Compound & Symmetry & Case & Theory & Remark & Result & experimental value \\
\hline
Fe4Al & I4/m & - & DFT (r2SCAN) & - & ΔE_f -0.09 eV atom⁻¹ & - \\
Cr3C2 & Pnma & - & DFT (r2SCAN) & - & maximum on-site magnetic moment 1.64 Bohr magnetons; saturation magnetic polarisation J_s 0.00 T; Fermi-level spin polarization magnitude 0.00 %; E(lowest non-FM order) − E(FM) -50 meV per magnetic atom & - \\
Zr3SiO8 (100) surface & I-42m & - & DFT (r2SCAN) & - & surface formation energy 1.50 J/m^2 & - \\
La2SnSe & I41/amd & - & hybrid DFT (HSE06) & without scattering by electrons; metallic, and in good metals electrons carry most of the heat; the lattice part leaves out scattering by electrons, so may be too high & 300 K lattice thermal conductivity (LTC) along a from the Peierls–Boltzmann equation using HSE06 10.65 W/m·K; HSE06 phonon thermal conductivity in the b direction at 300 K from Boltzmann transport theory 10.65 W/m·K; lattice thermal conductivity along the c axis at 300 K (BTE, HSE06) 8.17 W/m·K; isotropic average of κ_l at 300 K in the absence of isotopic disorder (HSE06 Boltzmann transport calculation) 10.03 W/m·K; phonon thermal conductivity in the direction of highest conductivity at 300 K from HSE06 Boltzmann transport calculations 10.65 W/m·K & - \\
ordered Mg0.25Zn0.75O & Pmn21 & - & DFT (r2SCAN) & - & cell volume per atom 11.8 A^3/atom & - \\
Ag2CdSiS4 & Pc & temperature: 300, grain: 20 & DFT (r2SCAN) & - & lattice thermal conductivity along the c axis at 300 K (BTE, r2SCAN) 0.55 W/m·K & - \\
TaW7 & P4/mmm & - & r2SCAN+rVV10 & - & rigidity modulus 152 GPa; Young's modulus of elasticity 392 GPa & - \\
chalcopyrite CuGaTe2 & - & temperature: 300 & Boltzmann equation in r2SCAN & - & lattice thermal conductivity (κ_xx + κ_yy + κ_zz)/3 at 300 K in r2SCAN 11.8 W/m·K; lattice thermal conductivity along the least conductive direction at 300 K (BTE, r2SCAN) 11.81 W/m·K; r2SCAN Boltzmann-transport lattice thermal conductivity anisotropy (highest/lowest direction) at 300 K 1.01; mean relative phonon linewidth at 300 K (BTE, r2SCAN) 1.00 %; fractional contribution of intermode tunnelling to κ_ph at T = 300 K from the phonon Boltzmann equation in r2SCAN 1.27 % & thermal conductivity = 0.064 W/(cm K) (chalcopyrite) \\
KCdAuSe2 & Cmme & (010) surface & r2SCAN+rVV10 & - & VBM depth below vacuum 3.39 eV & - \\
Heusler MgNi2Sb & - & - & DFT (PBEsol) & - & ρ 7.73 g/cm3; energy relative to competing phases 70 meV per atom; DOS at E_F 0.41 per eV per atom & - \\
LuFe2 & P63/mmc & - & DFT (r2SCAN) & - & cell volume per atom 15.8 A^3/atom & - \\
Na2Sb4O11 (10-11) surface & R-3c & - & DFT (r2SCAN) & - & surface formation energy 1.35 J/m^2 & - \\
TlCu2Te2 & I4/mmm & - & Ziman's formula (on r2SCAN's electron-phonon coupling, with PBEsol's spin-orbit correction) & - & temperature coefficient of the phonon-limited resistivity at 300 K (r2SCAN, with any spin-orbit correction) 0.340 % per K & - \\
LiBC4N4 & P-43m & - & Boltzmann equation in r2SCAN & - & mean relative phonon linewidth at 300 K (BTE, r2SCAN) 29.16 % & - \\
KAlSb4 & Pnma & - & TASK & - & computed energy gap 0.89 eV & - \\
AgNiCo3O8 & C2/m & - & r2SCAN+U & - & magnetic moment 0.00 μ_B/atom & - \\
Al4TiO8 & C2/m & - & hybrid DFT (HSE06) & - & computed energy gap 4.17 eV & - \\
beta′-AgZn & - & - & anisotropic Eliashberg theory in r2SCAN & - & T_c (anisotropic Eliashberg, r2SCAN, any SOC correction included) 0.2 K & - \\
YMn4Ga4Al4 & I4/mmm & (110) surface & DFT (r2SCAN) & - & electron work function 4.16 eV & - \\
MgHfPd & P4/nmm & compare: mixture & LDA against the same mixture relaxed again & - & E(compound) − E(competing-phase mixture) in DFT-LDA -14 meV per atom & - \\
Gd5Ru2O12 & C2/m & - & DFT (r2SCAN) & - & TDDFT absorption depth at 30.4 nm 12.4 nm; TDDFT absorption depth at 58.4 nm 9.9 nm; reflectance at a wavelength of 30.4 nm from time-dependent density functional theory 2.54 %; reflectance at a wavelength of 58.4 nm from time-dependent density functional theory 5.1 % & - \\
Y4BS3 & Cmmm & - & DFT (PBEsol) & - & bulk modulus B 95 GPa & - \\
Pd5SbP & P4/mmm & - & DFT (r2SCAN) & - & bandwidth of hyperbolic dispersion 0.00 eV; CIELAB chroma C*_ab 3; L* value 78; a* (+ red, − green) -1; b* 2; minimum plasma energy over polarizations 4.62 eV & - \\
PrNHCl & P63mc & - & rev-vdW-DF2 & - & ρ 4.46 g/cm3; energy relative to competing phases -20 meV per atom & - \\